Calculated properties

| crystal | symmetry | case | method | remark | result |
|---|---|---|---|---|---|
| InTaO4 | Cmmm | electrons | HSE06 + spin-orbit coupling | - | Seebeck coefficient at 300 K (doping 1e+18 per cm³) -460 μV/K; Seebeck coefficient at 300 K (doping 1e+19 per cm³) -266 μV/K; Seebeck coefficient at 300 K (doping 1e+20 per cm³) -104 μV/K; Seebeck coefficient at 300 K (doping 1e+21 per cm³) -39 μV/K |
| monoclinic cesium uranyl bromide (Cs₂UO₂Br₄) | P2₁/c, no. 14 | negative charge carriers (e⁻) | r2SCAN + spin-orbit coupling | The undoped crystal's own electrons and holes change the coefficient by 10 μV/K or more up to 10¹⁸ per cm³ at 900 K, and the second set's often at heavier doping and lower temperature too. Those values hang on the gap, and on giving electrons and holes the same relaxation time. r2SCAN usually makes a gap too narrow. HSE06 gives these bands a gap of 3.11 eV; The electrons are so heavy that they may hop rather than move in bands, which the calculation assumes | Seebeck coefficient at 300 K (doping 1e+18 per cm³) -755 μV/K; Seebeck coefficient at 300 K (doping 1e+19 per cm³) -556 μV/K; Seebeck coefficient at 300 K (doping 1e+20 per cm³) -357 μV/K; Seebeck coefficient at 300 K (doping 1e+21 per cm³) -149 μV/K |
| monoclinic ordered ZnSiAs₀.₅P₁.₅ | C2, no. 5 | holes | HSE06 + spin-orbit coupling | - | Seebeck coefficient at 300 K (doping 1e+18 per cm³) 431 μV/K; Seebeck coefficient at 300 K (doping 1e+19 per cm³) 252 μV/K; Seebeck coefficient at 300 K (doping 1e+20 per cm³) 131 μV/K; Seebeck coefficient at 300 K (doping 1e+21 per cm³) 53 μV/K |
| orthorhombic BaLaAuTeSe₂ | Cmcm, no. 63 | negative charge carriers (e⁻) | HSE06 + spin-orbit coupling | - | Seebeck coefficient at 300 K (doping 1e+18 per cm³) -519 μV/K; Seebeck coefficient at 300 K (doping 1e+19 per cm³) -322 μV/K; Seebeck coefficient at 300 K (doping 1e+20 per cm³) -137 μV/K; Seebeck coefficient at 300 K (doping 1e+21 per cm³) -30 μV/K |
| trigonal Tl₃V₅O₁₄ | P31m, no. 157 | negative charge carriers (e⁻) | r2SCAN + spin-orbit coupling | - | Seebeck coefficient at 300 K (doping 1e+18 per cm³) -699 μV/K; Seebeck coefficient at 300 K (doping 1e+19 per cm³) -501 μV/K; Seebeck coefficient at 300 K (doping 1e+20 per cm³) -304 μV/K; Seebeck coefficient at 300 K (doping 1e+21 per cm³) -118 μV/K |
| bixbyite indium oxide | - | negative charge carriers (e⁻) | r2SCAN + spin-orbit coupling | - | Seebeck coefficient at 300 K (doping 1e+18 per cm³) -291 μV/K; Seebeck coefficient at 300 K (doping 1e+19 per cm³) -119 μV/K; Seebeck coefficient at 300 K (doping 1e+20 per cm³) -31 μV/K |
| rhombohedral ordered In₀.₂₅Al₀.₇₅BO₃ | R32, no. 155 | negative charge carriers (e⁻) | r2SCAN + spin-orbit coupling | - | Seebeck coefficient at 300 K (doping 1e+18 per cm³) -422 μV/K; Seebeck coefficient at 300 K (doping 1e+19 per cm³) -230 μV/K; Seebeck coefficient at 300 K (doping 1e+20 per cm³) -79 μV/K |
| orthorhombic lead zirconate (PbZrO₃) | Amm2, no. 38 | negative charge carriers (e⁻) | r2SCAN + spin-orbit coupling | - | Seebeck coefficient at 300 K (doping 1e+18 per cm³) -443 μV/K; Seebeck coefficient at 300 K (doping 1e+19 per cm³) -248 μV/K; Seebeck coefficient at 300 K (doping 1e+20 per cm³) -88 μV/K; Seebeck coefficient at 300 K (doping 1e+21 per cm³) -22 μV/K |